Simulation summary

Compound  Symmetry  Case  Functional  Remark  Result
cubic PdAl2  Fm-3m  -  r2SCAN-L  -  volume 17.2 Å³ per atom
Al2LaZn3  P6/mmm  -  r2SCAN-L  -  density of states within about 0.2 eV of the Fermi level 0.500 states/eV per atom
tetragonal ordered TiNiGe0.5Si0.5  P4mm  -  MACE-MPA-0 (machine-learned potential)  -  elastic constant C44 70.41 GPa; Poisson's ratio (Hill average) 0.315; longitudinal speed of sound in a polycrystal 6.232 km/s; transverse speed of sound in a polycrystal 3.240 km/s; elastic Debye temperature 449.9 K
rhombohedral Al5P2As2Bi  R3m  -  PET-OMat-S (machine-learned potential)  -  lowest optical phonon at the zone centre (negative if imaginary) 38.65 cm⁻¹
hexagonal AuZn  P-6m2  keeping the AuAl lattice  rev-vdW-DF2  -  density of states within about 0.2 eV of the Fermi level 0.386 states/eV per atom
Nb4Ti3Mo2  P-3m1  on the lattice of Nb4W3Mo2  r²SCAN  -  density of states within about 0.2 eV of the Fermi level 1.345 states/eV per atom
rhombohedral Ba2Co2Zn  R-3m  -  PBEsol  without LO-TO splitting  highest zone-center phonon frequency 269 cm⁻¹
monoclinic K2NaInI4  P2/m  uniaxial [010] strain of +0.75%  r2SCAN+rVV10  -  energy relative to the unstrained cell 0.087 meV/atom; uniaxial stress, positive in tension 0.092 GPa
trigonal CsPbIrH6  P3m1  keeping the RbPbIrH6 lattice  DD-RSH-CAM  -  calculated smallest direct gap 3.966 eV
cubic NaMoTl2F6  Fm-3m  -  GW (G0W0@r2SCAN)  -  calculated band gap 3.49 eV
VSTe  R-3m  -  r2SCAN+D3(BJ)  doubtful  net magnetic moment 0.47 μB per atom
hexagonal Ba3As2Bi  P-62m  -  r²SCAN  -  hole mass (harmonic mean over directions) 0.684 m_e